Computed values

According to DFT (r2SCAN), tetragonal ZrNiSiTe [P4/nmm] has a volume of 17.8 Å³/atom.

According to r2SCAN+rVV10, a (01$\bar{1}$5)-oriented rhombohedral Cs$_{2}$InGaF$_{6}$ surface [R$\bar{3}$m] has a surface energy of 0.27 J/m2.

According to DFT (r2SCAN), the (112) surface of CaRe2O8 [I-4] has a surface energy of 0.22 J/m2.

According to DFT (r2SCAN), cubic EuErRuH$_{6}$ [F$\bar{4}$3m] has a volume of 10.4 Å³/atom.

At the DFT (r2SCAN) level, tetragonal HfMoN [P4/nmm] shows an energy of the cheapest swap of two unlike atoms of 3.17 eV.

At the DFT (r2SCAN) level, a (011)-oriented orthorhombic Pd$_{3}$As surface [Pnma] (remark: on (011), next to Pd) shows a barrier to splitting adsorbed H2 in r2SCAN of 0.16 eV, an energy of H2's fragments side by side in r2SCAN of -0.52 eV and a transition-state energy for splitting H2 in r2SCAN of -0.06 eV.

According to hybrid DFT (HSE06), KInNb2B4O12 [Pc] has a calculated least direct gap of 3.88 eV and a calculated band gap with spin-orbit coupling of 3.79 eV.

According to DFT (r2SCAN), monoclinic Zr$_{2}$SiAsSe$_{2}$ [P2$_{1}$/m] has a net moment of 0.00 μB/atom.